{"compound": "CsNaThF6 (cesium sodium thorium fluoride)", "space_group": "#216", "method": "HSE06", "mean atomic volume [Å3/atom]": 22}
{"compound": "Na9Sm6NbO16", "space_group": "P2", "method": "HSE06", "remark": "4f moments left out", "net spin moment [μB/atom]": 0.0}